Σ11 (332)[1-10] symmetric tilt grain boundary in rock-salt TiC | PBEsol (remark: not checked against measurements) | interfacial work of separation 5.85 J/m2
substitutional W on the Al site at the Σ3 (112)[11̄0] symmetric tilt grain boundary of CsCl-type NiAl, most stable site, solute coverage of 1 atom per 0.80 nm² | r2SCAN | minimum W-Ni distance from the solute 2.46 Å | minimum W-Al distance from the solute 2.56 Å | Bader charge of the tungsten solute -0.07 e | V_Vor(W solute) 12.4 Å³
InP (F4̄3m, cubic), coherent (111) twin boundary, rotation twin, 3% compression along the plane normal, enthalpy at that constant normal stress | HSE06 on r2SCAN geometries | −eΔφ across the fault, going toward the cation face (φ = electrostatic potential) 0.023 eV
N,N'-dimethylacetamidine adsorbed on α-cristobalite SiO2(101) with 4.9 single silanols per nm², molecular adsorption, coverage 0.61 nm⁻² | ωB97M-V//r2SCAN+rVV10 (remark: the same calculation in r2SCAN+rVV10 missed its lab check; at best metastable, as a reacted form is lower in r2SCAN+rVV10) | adsorption energy, negative when adsorption is favourable -1.16 eV
the gas-phase reaction Al(CH2CHCH2)I2 → AlI + CH2CHCH2I | ωB97M-V//PBE0-D3(BJ) (remark: this method missed its lab check on main-group barriers; the saddle lies below the separated products; a bond opens before this saddle, over an unknown barrier) | activation enthalpy ΔH‡ at 298 K, one step 244.3 kJ/mol
aqueous cleavage of the Si-H bond of Si(SiH3)(NH2)(OH)-H (a cluster model of silicon with nitrogen) by OH⁻, associative attack at 1 molar etchant, with 3 more water molecules included explicitly | LC-ωPBE-D3(BJ)/SMD//B3LYP-D4 (remark: this method missed its lab check) | Gibbs energy change ΔG for forming the prereaction complex from the separated reactants at 25 °C 0.0 kJ/mol | ΔG_TS1 referenced to the separate reactants (Si–O bond making and H transfer, T = 25 °C) 46.7 kJ/mol | ΔGIM relative to the sum of the isolated reactants (adduct intermediate, T = 25 °C) 24.1 kJ/mol | Gibbs free energy of TS2 (Si–H cleavage and 2 H transfers) relative to the separated reactants at 25 °C 45.6 kJ/mol | Gibbs free energy change from the separated reactants to the product complex at 25 °C -79.7 kJ/mol
CuAu-ordered Ga₀.₅Al₀.₅As, Zr substituting for Al, ordered alloy, chemical potentials referenced to the elemental phases | r2SCAN with HSE06 band edges (remark: not checked against measurements) | defect formation energy at mid-gap 0.81 eV | equilibrium charge state for a mid-gap Fermi level 1 e
hydroxyl-covered wurtzite-type ZnO(0001) bearing 5.6 bridge-bonded OH groups per square nanometer, surface O atom (bonded to H and 2 Zn; accepting an H bond from O, donating an H bond to O; 0.2 Å above the adsorbate-free surface's top heavy atom) beside the adsorbed product of the step O-ZnEt* + O3 → O-Zn(CH2CH2-OOOH)* (earlier: ZnEt2 binds at O-H and loses Et as C2H6), surface coverage 0.92 nm⁻² | r2SCAN on r2SCAN+rVV10 geometries (remark: the slab has an unscreened polarization field; the product may have lower forms) | Q_Bader of O (ground state) -1.28 e | Q_Bader of O (final state, incl. core-hole charge) -0.86 e
CdF₂ (111) surface, reaction Cd(CH3)* + F* → Cd vacancy + CdF(CH3)(g) at a top Cd atom (originally bonded to 7 F), simulation cell with a 1.50 nm² cross-section parallel to the surface | HSE06-D3(BJ)//r2SCAN+rVV10 (remark: not checked against measurements; a state may be metastable) | etch product desorption energy 2.66 eV
amorphous In-Ga-Zn oxide (In:Ga:Zn = 4:1:1), O atom (neighbours Zn at 1.94 Å (which has 5 O), In at 2.04 Å (6 O), In at 2.05 Å (5 O); 3.16 Å from the defect) at an O vacancy (charge 0; the missing O was bonded to 3 In and 1 Zn; nearest metals In at 1.9 Å, In at 2.0 Å, In at 2.4 Å, Zn at 2.7 Å and Ga at 3.6 Å), 1 eV broadening, energy scale calibrated to ZnO's measured peak | LAK with a full core hole on r2SCAN geometries (remark: not checked against measurements; a learned potential made the glass; it may ionize in a larger cell) | O K-edge XANES peak height (absolute cross section, peak 1 of 4) 0.78 Mb | σ_peak (O K-edge, 2nd of 4 peaks) 0.72 Mb | O K-edge XANES peak cross-section (peak 3 of 4) 0.61 Mb | σ_peak (O K-edge, peak 4 of 4) 0.58 Mb
the gas-phase reaction TaF5(NMe3) → TaF5 + NMe3 | PBE0-D3(BJ) | d_reactant(Ta-N), leaving ligand 2.376 Å | Wiberg-Mayer bond order to the leaving group (total) 0.34 | relaxed force constant (1/compliance constant) of the scissile bond 106 N/m | q_Bader(leaving ligand) in the reactant 0.15 e | electronic dissociation energy to frozen fragments 191 kJ/mol
gaseous ZnCl(OAc), name: (acetato)chlorozinc | ωB97M-V//ωB97X-D3(BJ) | Zn 4s weight in the excess-electron MO of the relaxed anion 58 % | Cl 3p weight in the excess-electron MO of the relaxed anion 11 % | O 2p weight in the excess-electron MO of the relaxed anion 8 % | contribution from outside the free atoms' occupied shells to the extra electron's orbital in the optimised anion 20 % | rms radius of the added electron's orbital at the anion equilibrium geometry 2.0 Å
bare Ru(0001), reaction SiMe3(OMe) → C4H11OSi* + H* (by C-H scission; SiMe3(OMe) = methoxytrimethylsilane), 1.01 nm² cell, gas at 10 Pa | transition-state theory on r2SCAN+rVV10 (remark: this method missed its lab check on sticking probabilities) | kB T² d ln k/dT for the reaction from the adsorbed state at 250 °C 0.26 eV | log10(A / s⁻¹) for the reaction from the adsorbed state at 250 °C 12.5 | base-10 logarithm of the unimolecular rate constant from the adsorbed state in s⁻¹ at 250 °C 10.0 | log10 kr (reverse reaction, kr in s⁻¹) at 250 °C 1.5 | log10 of the reaction probability at 250 °C 0.0
gas-phase dissociative ionization e⁻ + Hf(CH2SiMe3)Cl3 → HfCl3⁺ + CH2SiMe3 + 2 e⁻ | ωB97M-V//ωB97X-D3(BJ) (remark: not checked against measurements) | 0 K thermochemical threshold energy 11.36 eV
monoclinic Hf₀.₅Zr₀.₅O₂, space group P21/c, with Si substituted on 6.25% of the cation sublattice, coherent with the (111) plane of the polar phase at -1% biaxial strain, in its own most stable orientation, one SQS supercell (Hf₁₅Zr₁₅Si₂O₆₄) | LDA (remark: not checked against measurements; the monoclinic phase is strongly distorted) | calculated Eg (counting any defect levels) 4.12 eV
Cu2O(100) with 5.6 bridging OH per nm² (a model of copper's native oxide), reaction O-H* + RuO4 → O-RuO3(OH)*, 1.43 nm² cell | optB88-vdW//r2SCAN+rVV10 (remark: not checked against measurements) | energy change of reaction from isolated reactants to adsorbed products -1.34 eV
near-interface Si dangling bond with two C and one N back-bonds at nitrided SiO₂ on 4H-SiC(112̄0), 0.6 Å into the 4H-SiC from interface 1, total charge 0, reaction: Si• + HF → Si-F + H | RPBE (remark: one path at one site in one model; the products have a lower arrangement; not checked against measurements) | reverse energy barrier 0.92 eV | reaction energy, ΔE -0.25 eV
c-Ge (Fd-3m) at a substitutional Tl doping level of 6.8×10²⁰ cm⁻³ (atomic fraction 1.56%), periodically doped with neutral impurities, r2SCAN cell parameters from before doping, excluding SOC, CB edge read at the L point | HSE06 on r2SCAN geometries (remark: not checked against measurements) | root-mean-square matrix element for hole scattering by dopants, multiplied by the cell volume, at wavevector transfer 0.55 Å⁻¹ and 0.38 eV from the band edge 120 eV Å³
4H-SiC (P63mc), O on C's site next to interstitial O, 4H polytype, charge +1, spin 1/2, on the hexagonal site of C, about Cs symmetry | PBEsol on HSE06 geometries (remark: this charge is never the stable one) | sum of C atomic spin populations 0.24 electrons | sum of O atomic spin populations 0.11 electrons | sum of Si atomic spin populations 0.65 electrons
bare Cu(111) versus hydroxylated monoclinic ZrO2(-111), with 4.5 bridging OH per nm², initial uptake of HfCl4 after the inhibitor trimethoxy(propyl)silane (100 Pa; a full layer wherever it stays), precursor at 10 Pa | transition-state theory on r2SCAN+rVV10 (no better than guessing on published processes) (remark: this method missed its lab check on sticking probabilities; first steps on ideal surfaces, not a film's selectivity; the limits are for a further step that takes 1 s or no time; this approach missed its lab check on selectivity; uptake on ZrO2 may be too low) | lower bound on the orders of magnitude by which uptake is faster on Cu(111) than on ZrO₂ at 150 °C 10.0 | lower bound on the orders of magnitude by which uptake is faster on Cu(111) than on ZrO₂ at 250 °C 6.0 | lower bound on the orders of magnitude by which uptake is faster on Cu(111) than on ZrO₂ at 350 °C 3.3 | upper limit of log10 of the uptake rate on Cu(111) over that on ZrO₂ at 150 °C 13.0 | upper limit of log10 of the uptake rate on Cu(111) over that on ZrO₂ at 250 °C 11.5 | upper limit of log10 of the uptake rate on Cu(111) over that on ZrO₂ at 350 °C 10.5
gas-phase reaction SiF2Cl2 → SiF2Cl + Cl | ωB97M(2)//PBE0-D3(BJ) | BDE at 298 K 480.6 kJ/mol
reaction Rh(cod)Cp(g) + 26 H2O(g) → Rh(s) + 13 CO2(g) + 69/2 H2(g), cod: 1,5-cyclooctadiene | r2SCAN+rVV10//rev-vdW-DF2 (remark: this method missed its lab check, putting depositions too far uphill) | reaction energy from total electronic energies 14.61 eV | thermodynamic driving force as ΔG of reaction at 200 °C, each gas at 1 bar -2.11 eV | thermodynamic driving force as ΔG of reaction at 300 °C, each gas at 1 bar -4.33 eV | thermodynamic driving force as ΔG of reaction at 400 °C, each gas at 1 bar -6.64 eV
surface reaction TiHF₃(ads) + H(ads) → TiF₃(ads) + H₂(ads) on γ-TiAl(110), Al-terminated | optB88-vdW//rev-vdW-DF2 (remark: the same calculation in rev-vdW-DF2 missed its lab check; the saddle is only one stage's, and another may be higher; DFT didn't follow the whole path) | reaction barrier referenced to the separately adsorbed reactants 1.37 eV
In₃S₄ (Fd3̄m, cubic), r2SCAN-optimized geometry | LAK | ballistic conductance per unit area across the (001) plane 0.296 ×10¹⁵ S/m² | ballistic conductance per unit area across the (110) plane 0.317 ×10¹⁵ S/m² | ballistic conductance per unit area across the (111) plane 0.326 ×10¹⁵ S/m²
gas-phase ion-pair formation e⁻ + Hf(OMe)4(CO) → Hf(OMe)3(CO)⁺ + OCH3⁻ + e⁻ | r2SCAN-D4//ωB97X-D3(BJ) (remark: not checked against measurements) | 0 K thermochemical threshold energy 8.40 eV
oxygen interstitial close to the SiO₂/Si₃N₄ interface, d = 0.5 Å from interface 1 into a-Si₃N₄, bonding: 2 Si (q = +1), 2 Si (q = -2) | HSE06 (remark: one site in one model; its depth differs with its charge) | net spin magnetic moment in charge state -2 0.00 μ_B | closest-neighbor bond length of the O atom, to Si, charge state -2 1.591 Å | IAO charge of the O atom, charge state -2 -0.93 e
planar-constrained hexagonal h-AlN with 20.8% of the cations replaced by B, no applied stress, one SQS realization with cell contents Al₃₈B₁₀N₄₈ | LDA (remark: not checked against measurements) | lattice parameter a 3.091 Å | c-axis lattice constant 4.410 Å
interstitial O in amorphous Ga-Zn oxide (Ga:Zn = 1:5), at a site where it rests at charge 0 as a peroxide ion, with O bonded to Zn at 2.01 Å, Zn at 2.05 Å, Zn at 2.08 Å, and O bonded to Zn at 2.00 Å, Zn at 2.14 Å | HSE06 (relaxed in HSE06) (remark: a learned potential made the glass; not checked against measurements, and a related check on crystals missed; one site in one model; includes a lasting rearrangement of the glass; a lower form of another sort isn't counted) | double acceptor level (-/2-) below Ec 1.74 eV | double acceptor level (-/2-) above Ev 0.85 eV
gaseous SiI3N(CH3)2, 10 Pa partial pressure, N₂ buffer gas at 100 Pa | unimolecular rate theory on ωB97M-V//PBE0-D3(BJ) (remark: this method missed its lab check on main-group rates) | log10(k_max / s⁻¹) for total one-step unimolecular decomposition at 100 °C, with k_max an upper bound -21.6 | log10(k_max / s⁻¹) for total one-step unimolecular decomposition at 200 °C, with k_max an upper bound -13.4 | log10(k_max / s⁻¹) for total one-step unimolecular decomposition at 300 °C, with k_max an upper bound -8.0 | log10(k_max / s⁻¹) for total one-step unimolecular decomposition at 400 °C, with k_max an upper bound -4.2 | minimum possible temperature for the overall single-step unimolecular decomposition rate to reach 0.01 s⁻¹ 480 °C
NbAl₃ (I4/mmm, tetragonal), H interstitial, H at its preferred site, with 1 Nb and 4 Al in its coordination shell | r2SCAN | smallest ħω of the three localized H modes in a rigid host lattice 77 meV | second-lowest of the three local vibrational mode energies of H (host atoms fixed) 77 meV | highest of the three localised-mode energies of hydrogen (frozen host) 200 meV
ordered Sc₀.₁₂₅Al₀.₈₇₅N (Cm, monoclinic), Ta substituting for Al, ordered-alloy cell, site 2a, N coordination number 4, mean interatomic distance to these N atoms 1.91 Å | HSE06 (remark: spin-orbit coupling matters here, and is left out; less sure for a partly filled d or f shell; the host's gap may be too narrow) | double donor level (2+/+) above Ev 3.29 eV | double donor level (2+/+) below Ec 2.09 eV | donor level (+/0) above Ev 3.93 eV | donor level (+/0) below Ec 1.44 eV | acceptor level (0/-) above Ev 4.67 eV | acceptor level (0/-) below Ec 0.71 eV
aqueous cleavage of the Ga-N bond of [Ga(OH)3-NH2]⁻ (a cluster model of GaN in an alkali) by acid hydrolysis with H3O⁺, with 3 extra water molecules treated explicitly, 1 mol L⁻¹ etchant, via hydrolysis | r2SCAN-D4/SMD//B3LYP-D4 (remark: this method missed its lab check; includes the metal's uptake of water; the metal may hold too few waters) | Gibbs energy change ΔG for forming the prereaction complex from the separated reactants at 25 °C -101.4 kJ/mol | relative Gibbs free energy of the Ga–N cleavage TS at 25 °C (separated reactants = 0) -64.9 kJ/mol | Gibbs free energy change from the separated reactants to the product complex at 25 °C -102.9 kJ/mol